{"formula": "La8SiGe7", "sg": "Cm", "xc": "r²SCAN", "ΔEf [eV/atom]": -0.91}
{"formula": "Au2Ag6Sb", "sg": "Immm", "xc": "PET-MAD-S 1.6 (machine-learned potential)", "ΔEf [eV/atom]": 0.03}